Computed values

| compound | system | method | remark | result |
|---|---|---|---|---|
| Cl2 adsorbed on bare Al(111) | coverage 0.91 per nm², reacted: split into 2 × Cl (on Al), 1 Cl-Cl bond opened | r²SCAN+rVV10 | some Bader basins are ill defined | Σq_Bader over the original adsorbate atoms -1.68 e |
| isolated system of one neutral titanium atom and one neutral tungsten atom | lowest electronic state found, head-on collision, by centre-of-mass energy | scalar-relativistic Hartree-Fock | not checked against measurements | internuclear separation at closest approach for E = 300 eV 0.842 angstrom; internuclear separation at closest approach for E = 1000 eV 0.622 angstrom; internuclear separation at closest approach for E = 3000 eV 0.4452 angstrom |